Within transition-state theory on rev-vdW-DF2//r²SCAN+rVV10, the reaction O-H* + MoO2Br2 → O-MoO2Br* + HBr on amorphous SiO2 with 4.1 OH per nm² (1.45 nm² cell, gas at 10 Pa) (remark: this method missed its lab check on sticking probabilities; one patch of a glass that a learned potential made; the slab has a lower form) is found to have a Arrhenius activation energy of the reaction from the adsorbed state (250 °C) of 0.85 eV, a log10 of the rate constant of the reaction from the adsorbed state in s⁻¹ (250 °C) of 4.4, a log10 of the reverse rate constant in s⁻¹ (250 °C) of 9.5 and a log10 of the reaction probability per collision (250 °C) of -6.5.